TaSiC2 in P3m1, P substituting for C (next to 1 Si and 3 Ta), 1 in 16 | optB88-vdW | mean density of states in a window of roughly ±0.4 eV centred on EF: 0.272 states/eV per atom
TiGeS2Se2, free-standing 2D crystal | DFT (PBEsol) | mean density of states in a window of roughly ±0.4 eV centred on EF: 0.239 states/eV per atom
GeScInSe4 in #119 | DFT (PBE) | mean density of states in a window of roughly ±0.4 eV centred on EF: 0.223 states/eV per atom
K2RuMoO6 in #123 | DFT (PBEsol) | mean density of states in a window of roughly ±0.4 eV centred on EF: 0.335 states/eV per atom